{"formula": "Fe2Mn2Li8O11", "sg": "P1", "xc": "r²SCAN+U", "energy separation to the next valence band of the same spin [eV]": 0.04}
{"formula": "MnHgLi2Br6", "sg": "R3", "xc": "r²SCAN+U+rVV10 shifted to the HSE06 gap", "theoretical absorption onset energy minus bandgap [eV]": 0.42, "direct absorption edge (α = 10 μm⁻¹) [eV]": 3.26, "optical absorption coefficient for vertical transitions at a wavelength of 589 nm [per μm]": 0.00, "ideal solar conversion efficiency of a 0.5 micron thick PV cell without phonon-assisted absorption [%]": 4.0}
{"formula": "Na5SbO5", "sg": "C2/c", "xc": "r2SCAN", "E_form [eV per atom]": -1.71}
{"formula": "AlPdHf", "sg": "P-62m", "xc": "r2SCAN", "CIE L*": 80, "a* value": -1, "CIE b*": 3, "chroma C*": 3}
{"formula": "Ba5Sb2O2", "sg": "C2/m", "xc": "r²SCAN+rVV10", "me* [m_e]": 0.96}
{"formula": "ScTa4S8", "sg": "P63/mmc", "xc": "r2SCAN", "bulk modulus B [GPa]": 86}
{"formula": "YSc2Ru3", "sg": "P4/mmm", "xc": "r2SCAN", "unscreened free-electron (Drude) plasma energy [eV]": 6.86, "smallest eigenvalue of the unscreened plasma frequency tensor [eV]": 6.43, "lowest plasmon energy [eV]": 11.25, "αs (opaque sample) [%]": 39, "visible light transmittance of a 10 nm film [%]": 34, "width of the hyperbolic frequency range [eV]": 0.00}
{"formula": "AgBi5Se8", "sg": "F-43m", "xc": "r²SCAN+rVV10", "shear modulus G [GPa]": 6.5, "Young's modulus of elasticity [GPa]": 18.7, "Poisson's ratio": 0.44, "ρ_calc [g/cm³]": 6.81, "bulk modulus B [GPa]": 51.4, "universal elastic anisotropy index": 0.18}
{"formula": "SbTe3", "sg": "P4/mmm", "xc": "r²SCAN+rVV10", "remark": "metallic, and in good metals electrons carry most of the heat", "Pugh's ratio B/G": 5.42, "vl [km s⁻¹]": 3.28, "sound velocity vT (shear mode) [km s⁻¹]": 1.26, "mean acoustic wave velocity [km s⁻¹]": 1.43, "Debye temperature [K]": 135, "minimum lattice contribution to the thermal conductivity [W/m-K]": 0.33}
{"formula": "NaZr2VF11", "sg": "C2/m", "xc": "r²SCAN+U", "electron density-of-states effective mass [m_e]": 14, "conduction-band effective DOS at room temperature [cm^-3]": 1.3e+21, "gap to the next-higher conduction band in the same spin channel [eV]": 0.00, "m*_DOS,h [m_e]": 27, "300 K effective density of valence-band states NV [cm^-3]": 3.5e+21, "energy separation to the next valence band of the same spin [eV]": 0.00}
{"formula": "TlYMo2O8", "sg": "P-3m1", "xc": "r2SCAN", "theoretical Eg (direct) [eV]": 4.22, "theoretical E_gap with SO coupling [eV]": 4.18}
{"formula": "Nb4Ba4O11", "sg": "P4/mmm", "xc": "r2SCAN", "nearest-neighbour Nb–O distance [Å]": 2.03, "nearest-neighbour Ba–O distance [Å]": 2.89}
{"formula": "Rh2YP", "sg": "Cmcm", "xc": "r2SCAN", "shear modulus G [GPa]": 67.8, "Young's modulus of elasticity [GPa]": 179, "Poisson's ratio": 0.32, "ρ_calc [g/cm³]": 7.96, "bulk modulus B [GPa]": 165, "universal elastic anisotropy index": 0.44}
{"formula": "Mn2CaP2", "sg": "I4/mmm", "xc": "r2SCAN", "me* [m_e]": 0.93}
{"formula": "Sn4IrRhBa2", "sg": "Amm2", "xc": "r2SCAN", "unscreened free-electron (Drude) plasma energy [eV]": 3.86, "smallest eigenvalue of the unscreened plasma frequency tensor [eV]": 2.85, "lowest plasmon energy [eV]": 11.88, "αs (opaque sample) [%]": 49, "visible light transmittance of a 10 nm film [%]": 41, "width of the hyperbolic frequency range [eV]": 0.00}
{"formula": "In3AgLa3Ge2", "sg": "P-62m", "xc": "r2SCAN", "nearest-neighbour Ag–In distance [Å]": 2.93, "nearest-neighbour In–Ge distance [Å]": 2.96, "nearest-neighbour La–Ag distance [Å]": 3.15}
{"formula": "TlCl", "sg": "Pm-3m", "xc": "r²SCAN+rVV10", "energy above the convex hull [meV/atom]": 0.0, "cohesive energy [eV per atom]": 3.05, "ρ_calc [g/cm³]": 7.30, "DFT+SOC formation energy [eV per atom]": -1.125, "observed": "cohesive energy 2.6 eV per atom, density 7 g/cm³ (288 to 298 K), formation enthalpy -48.6 kcal/mol (298 K)"}
{"formula": "Li5UO5", "sg": "C2/m", "xc": "r²SCAN+U shifted to the HSE06 gap", "direct absorption edge (α = 1 μm⁻¹) [eV]": 4.34, "theoretical absorption onset energy minus bandgap [eV]": 0.45, "direct absorption edge (α = 10 μm⁻¹) [eV]": 5.73, "optical absorption coefficient for vertical transitions at a wavelength of 589 nm [per μm]": 0.00, "ideal solar conversion efficiency of a 0.5 micron thick PV cell without phonon-assisted absorption [%]": 0.0}
{"formula": "BaPbSn", "sg": "P3m1", "xc": "r2SCAN", "number of 5s electrons per tin atom in filled states": 1.6, "DOS-weighted average of E − E_VBM over occupied Sn 5s states [eV]": -7.20, "number of 5p electrons per tin atom in filled states": 3.1, "DOS-weighted average of E − E_VBM over occupied Sn 5p states [eV]": -2.20}
{"formula": "Sr2Au4GeSb3", "sg": "P-4m2", "xc": "r²SCAN+rVV10", "Sr 4d projected DOS at the Fermi level (states/eV per Sr atom)": 0.24, "Au 5d projected DOS at the Fermi level (states/eV per Au atom)": 0.12, "Ge 4s projected DOS at the Fermi level (states/eV per Ge atom)": 0.034, "Ge 4p projected DOS at the Fermi level (states/eV per Ge atom)": 0.51, "Sb 5s projected DOS at the Fermi level (states/eV per Sb atom)": 0.025, "Sb 5p projected DOS at the Fermi level (states/eV per Sb atom)": 0.41}
{"formula": "K3NaAg2As2", "sg": "Pm", "xc": "r²SCAN+rVV10", "me* [m_e]": 0.34}
{"formula": "Li2NiC2O6", "sg": "P2_1/c", "xc": "r²SCAN+U", "mean atoms-in-molecules (AIM) charge on Li [e]": 0.92, "mean atoms-in-molecules (AIM) charge on Ni [e]": 1.35, "mean atoms-in-molecules (AIM) charge on C [e]": 2.36, "mean atoms-in-molecules (AIM) charge on O [e]": -1.32}
{"formula": "SnSr2", "sg": "Pnma", "xc": "r2SCAN", "elastic constant C44 [GPa]": 15.1, "elastic constant C55 [GPa]": 15.9, "elastic constant C66 [GPa]": 23.9}
{"formula": "Sn2Pd8Se", "sg": "C2/m", "xc": "r2SCAN", "E_form [eV per atom]": -0.38}